DFT results

- reaction MoH2Cp2* → MoH2(cyclo[CCHCHCHCH])(Cp)* + H* on Mo(110) precovered with 1.7 (Cp) per nm², in-plane cell area 1.75 nm²: rev-vdW-DF2 (remark: this method missed its lab check on clean surfaces' barriers; an adsorbate's ring lies on the surface, and has nearly left its metal) activation barrier from the adsorbed reactant 0.95 eV
- surface reaction CH3CCHC_ads → CH2CCHC_ads + H_ads on single-crystal Ir(100): RPBE//rev-vdW-DF2 activation barrier from the adsorbed reactant 0.86 eV
- reaction Al(CH3CH(CH2)CH3)2(Cp)* → Al(CH3CH(CH2)CH3)(Cp)* + CH3CH(CH2)CH3* on Al/Cu-terminated θ-CuAl2(101): optB88-vdW//rev-vdW-DF2 (remark: the same calculation in rev-vdW-DF2 missed its lab check) activation barrier from the adsorbed reactant 0.45 eV, energy of the transition state relative to the gas-phase reactant -1.13 eV
- the reaction Si2H6* → 2 SiH3* on Ru(10-15) precovered with 8.9 O per nm², 1.35 nm² cell: RPBE//rev-vdW-DF2 (remark: it may split as it lands; the layer rearranges into a higher form than its reference, and a lower one may exist; the search may have missed a lower arrangement of the layer) activation barrier from the adsorbed reactant 0.51 eV
- the reaction Rh(EtCp)(CO)2* → Rh(cyclo[C(CHCH3)CHCHCHCH])(CO)2* + H* on Rh(111) precovered with 1.3 (EtCp) per nm², 1.57 nm² cell: rev-vdW-DF2 (remark: this method missed its lab check on clean surfaces' barriers) activation barrier from the adsorbed reactant 0.58 eV, energy of the transition state relative to the gas-phase reactant -2.86 eV
- the reaction HfNI* → HfI* + N* on Hf/N-terminated HfN(100): optB88-vdW//rev-vdW-DF2 (remark: the same calculation in rev-vdW-DF2 missed its lab check) activation barrier from the adsorbed reactant 3.45 eV
- reaction Al(C2H5)(EtCp)* → Al(EtCp)* + C2H5* on Al-terminated NiAl(100): r2SCAN+rVV10//rev-vdW-DF2 (remark: the same calculation in rev-vdW-DF2 missed its lab check; an adsorbate's ring lies on the surface, and has nearly left its metal; the saddle is mainly another motion than the bond's breaking) activation barrier from the adsorbed reactant 0.40 eV
- reaction Al(CH3)2(Cp)* → Al(CH3)(Cp)* + CH3* on Al-terminated RuAl(100): optB88-vdW//rev-vdW-DF2 (remark: the same calculation in rev-vdW-DF2 missed its lab check; an adsorbate's ring lies on the surface, and has nearly left its metal) activation barrier from the adsorbed reactant 0.78 eV
- H elimination from adsorbed cyclo[CH2CHCHCHCHCHCHCH] to cyclo[CHCHCHCHCHCHCHCH]* and H* on the η2-CuAl(001) surface terminated by both Al and Cu (axes b < c < a): RPBE//rev-vdW-DF2 activation barrier from the adsorbed reactant 0.84 eV
- SiH3N(CH3)2(ads) → N(CH3)2(ads) + SiH3(ads) on the Si-terminated (111) surface of CoSi2 at a CH2CHCH2 precoverage of 6.3 nm⁻², in-plane cell area 1.12 nm²: r2SCAN+rVV10//rev-vdW-DF2 (remark: the same calculation in rev-vdW-DF2 missed its lab check on clean surfaces' barriers; the surface itself rearranges; the barrier may be too high, as the path starts above the reactants' lowest state; the layer rearranges into a higher form than its reference, and a lower one may exist; the search may have missed a lower arrangement of the layer; the barrier may be too low, as DFT didn't follow the whole path; a lower path may have been missed) activation barrier from the adsorbed reactant 7.53 eV
- the reaction Ni(EtCp)2* → Ni(EtCp)* + (EtCp)* on Ni/Si-terminated NiSi(010) (axes b < a < c): optB88-vdW//rev-vdW-DF2 (remark: the same calculation in rev-vdW-DF2 missed its lab check; DFT didn't follow the whole path) activation barrier from the adsorbed reactant 1.28 eV, energy of the transition state relative to the gas-phase reactant -1.16 eV